Simulation summary

double perovskite Ca2MgWO6 by r²SCAN shifted to the HSE06 gap → n (E ∥ c, λ = 589 nm) 2.09, refractive index for 589 nm light polarised parallel to the b-axis 2.11, refractive index along a* (λ = 589 nm) 2.11
Li2FeIn(P2O7)2 (P1) by r²SCAN+U shifted to the HSE06 gap → n (λ = 589 nm, E at 34° to b) 1.64, n at 589 nm along the indicatrix axis 46° from the crystallographic c axis 1.67, n at 589 nm along the indicatrix axis 45° from the crystallographic c axis 1.68
BaSe2 (Cm) by r²SCAN+rVV10 shifted to the HSE06 gap → refractive index for 589 nm light polarised parallel to the b-axis 2.35, n at 589 nm along the indicatrix axis 25° from the crystallographic c axis 2.42, refractive index at 589 nm in a direction 46° from the a axis 3.31
K3Ag3Ta2S8 (C2/c) by r²SCAN+rVV10 shifted to the HSE06 gap → refractive index at 589 nm nearly normal to the ab plane 2.25, refractive index at 589 nm in a direction 10° from the a axis 2.31, refractive index for 589 nm light polarised parallel to the b-axis 2.35
rhombohedral CaMnF6 (R-3) by r²SCAN+U shifted to the HSE06 gap → ordinary-ray index of refraction at a wavelength of 589 nm 1.57, n (E ∥ c, λ = 589 nm) 1.58
triclinic C26H18Cl6N2O2 (P-1) by r²SCAN+rVV10 shifted to the HSE06 gap → n at 589 nm along the indicatrix axis 42° from the crystallographic c axis 1.61, n (λ = 589 nm, E at 6° to b) 1.94, refractive index at 589 nm in a direction 36° from the a axis 2.65
monoclinic BaMnSi2S6 (C2/c) by r²SCAN shifted to the HSE06 gap → n at 589 nm along the indicatrix axis 9° from the crystallographic c axis 2.36, refractive index n for 589 nm light polarised nearly normal to the b–c plane 2.41, refractive index for 589 nm light polarised parallel to the b-axis 2.43
monoclinic V2O3F3 (Cm) by r²SCAN+U+rVV10 shifted to the HSE06 gap → refractive index for 589 nm light polarised parallel to the b-axis 1.96, refractive index at 589 nm nearly normal to the ab plane 2.11, refractive index at 589 nm in a direction 5° from the a axis 2.19